HfNb3V8 [P3m1] was studied in DFT (r2SCAN), where its resistivity times mean free path along worst axis equals 16.3 ×10⁻¹⁶ Ω m².
Within DFT (r2SCAN), MoPdP2 [P6_3/mmc, No. 194] is found to have a resistivity times mean free path along worst axis of 27.1 ×10⁻¹⁶ Ω m².
Within DFT (r2SCAN), LaMg3Pt [P2_1/m, No. 11] is found to have a resistivity times mean free path along worst axis of 30.6 ×10⁻¹⁶ Ω m².
Within DFT (r2SCAN), Cr5Rh6Ge [Immm] is found to have a resistivity times mean free path along worst axis of 31.2 ×10⁻¹⁶ Ω m².
Within DFT (r2SCAN), Ti6C2O3N [C2/m] is found to have a resistivity times mean free path along worst axis of 25.8 ×10⁻¹⁶ Ω m².
W3Al [Cmmm, No. 65] was studied in DFT (r2SCAN), where its resistivity times mean free path along worst axis equals 16.4 ×10⁻¹⁶ Ω m².
Ti5Ni4Zn [P4/mmm] was studied in DFT (r2SCAN), where its resistivity times mean free path along worst axis equals 39.1 ×10⁻¹⁶ Ω m².
Within DFT (r2SCAN), CaMg2Ga2 [I4/mmm] is found to have a resistivity times mean free path along worst axis of 16.1 ×10⁻¹⁶ Ω m².